a Si dangling bond (backed by three C) with added S near the interface of nitrided SiO2 on the polar faces of 4H-SiC (0.7 Å into the 4H-SiC from interface 1, the Si face, (0001), of 4H-SiC against nitrided SiO2) was studied in HSE06 (remark: one site in one model; its depth differs with its charge), where its net spin magnetic moment in charge state 0 equals 1 Bohr magnetons, its closest-neighbor bond length of the S atom, to Si, charge state 0 equals 2.093 angstrom, its IAO charge of the S atom, charge state 0 equals -0.18 e and its maximum on-site spin moment from Hirshfeld partitioning, on S, charge state 0 equals 0.77 Bohr magnetons.